Calculated properties

formula	system	theory	remark	C_Q (e²qQ/h) of ⁷¹Ga [MHz]	quadrupolar asymmetry parameter η$_{Q}$
amorphous InGaZnO4 (cooled at 3 K/ps)	Ga atom (neighbours O at 1.84, 1.85, 1.88 and 1.89 Å; nearest metal Zn at 2.98 Å; 3.36 Å from the defect) at interstitial H (charge +1; as a hydroxyl; nearest metals Zn at 2.3 Å, In at 2.7 Å, In at 2.7 Å, In at 2.8 Å and Zn at 3.0 Å)	LAK on r2SCAN geometries	such values missed their lab check; a learned potential made the glass	-19.1	0.49